Computed values

PET-OMat-S+D3(BJ) (machine-learned potential) run on ordered In0.75Al0.25P0.5Sb0.5 (R3m), neutral V(Al) center, 32-atom cell, chemical potentials of the pure elements finished: formation energy = 1.43 eV
PET-OMat-S (machine-learned potential) run on Sc3InAlN5 (I4mm) finished: lowest optical phonon at the zone centre (negative if imaginary) = -136.2 cm⁻¹
PBEsol run on Bi2Sb2SeSTe4, Pb substituting for Sb (site 2 of 2) in a sheet, 1 in 4 (remark: doubtful: it includes the strain energy of another functional's geometry) finished: substitution energy = 0.16 eV
vdW-DF run on AlBN2 (Pmc21), (010) surface, 10.1 Å film finished: electron affinity = 3.06 eV